DFT results

HfO2(001) (monoclinic, clean surface), F atom (bonded to C; F-C 1.36 Å; one of 3 alike) of intact adsorbed hexafluoroacetylacetone (enol), coverage 0.95 per nm²
functional: r2SCAN+rVV10
remark: the surface is metastable, as it has a lower form; at best metastable, as a reacted form is lower; a bond of the surface opens
z coordinate relative to the highest non-hydrogen atom of the slab without adsorbate: 2.1 Å

clean W(110), C atom (bonded to 3 H and N; one of 6 alike) of intact adsorbed HfCp(NMe2)3, coverage 0.88 per nm²
functional: r2SCAN+rVV10
remark: partly dissociated, with a bond stretched by over 18%
z coordinate relative to the highest non-hydrogen atom of the slab without adsorbate: 5.1 Å

bare monoclinic ZrO2(001), O atom (in ClMoO2; bonded to Mo, and to Zr of the surface; O-Mo 1.77 Å, O-surface Zr 2.20 Å) of reacted MoO2Cl2 (split into ClMoO2 (on O and Zr) and Cl (on Zr)), coverage 0.93 per nm²
functional: r2SCAN+rVV10
remark: the surface is metastable, as it has a lower form; other products may be lower
z coordinate relative to the highest non-hydrogen atom of the slab without adsorbate: 1.1 Å

bare β-Si3N4 (0001) surface, N atom (bonded to 2 C and Ta, and to Si of the surface; N-C 1.49 to 1.50 Å, N-Ta 2.25 Å, N-surface Si 1.87 Å) of intact adsorbed Ta(NMe2)5, coverage 0.67 per nm²
functional: r2SCAN+rVV10
remark: the surface is metastable, as it has a lower form; at best metastable, as a reacted form is lower
z coordinate relative to the highest non-hydrogen atom of the slab without adsorbate: 1.5 Å

amorphous InGaZnO4 surface with OH at an areal density of 6.9 nm⁻², Ga atom (in CH3Ga; bonded to C, and to 3 O of the surface) of the adsorbed product of the step O-H* + O-GaMe2* → (O)2GaMe* + CH4 (earlier: GaMe3 binds at O-H and loses Me as CH4), coverage 0.86 per nm²
functional: r2SCAN+rVV10
remark: one small patch, and a learned potential made the glass; the surface is metastable, as it has a lower form; the product may have lower forms
z coordinate relative to the highest non-hydrogen atom of the slab without adsorbate: -0.6 Å

bare, unpassivated (110) GaAs, C atom (bonded to 3 F and C; C-F 1.33 to 1.36 Å, C-C 1.53 Å) of intact adsorbed hexafluoroacetylacetone (enol), coverage 0.74 per nm²
functional: r2SCAN+rVV10
z coordinate relative to the highest non-hydrogen atom of the slab without adsorbate: 2.0 Å

bare (0001) surface of α-Al2O3, Cl atom (in Cl5W; bonded to W, and to Al of the surface; Cl-W 2.87 Å, Cl-surface Al 2.23 Å) of reacted WCl6 (split into Cl5OW (with O from the slab, on Al) and Cl (on Al)), coverage 0.73 per nm²
functional: r2SCAN+rVV10
remark: other products may be lower
z coordinate relative to the highest non-hydrogen atom of the slab without adsorbate: 2.6 Å

Si(100)-(2×1), with one H on each dimer atom, Cl atom (bonded to Mo; Cl-Mo 2.27 Å) of intact adsorbed MoOCl4, coverage 0.85 per nm²
functional: r2SCAN+rVV10
remark: partly dissociated, with a bond stretched by over 18%; at best metastable, as a reacted form is lower; a bond of the surface opens
z coordinate relative to the highest non-hydrogen atom of the slab without adsorbate: 4.3 Å

bare Co(0001), F atom (in F5W; bonded to W, and to Co of the surface; F-W 1.95 Å, F-surface Co 2.14 Å; one of 2 alike) of the adsorbed product of the step WF6 → WF5* + F*, coverage 1.19 per nm²
functional: r2SCAN+rVV10
remark: the product may have lower forms
z coordinate relative to the highest non-hydrogen atom of the slab without adsorbate: 2.2 Å

hydroxylated α-cristobalite SiO2(101) (single silanols, 4.9 OH/nm²), C atom (in C12H14O3Y; bonded to 3 C and Y; C-C 1.41 to 1.50 Å, C-Y 2.69 Å) of the adsorbed product of the step O-Y(MeCp)2* + O3 → O-Y(MeCp)(MeCpO3)* (earlier: Y(MeCp)3 binds at O-H and loses MeCp as MeCpH), coverage 0.61 per nm²
functional: r2SCAN+rVV10
remark: the product may have lower forms
z coordinate relative to the highest non-hydrogen atom of the slab without adsorbate: 2.6 Å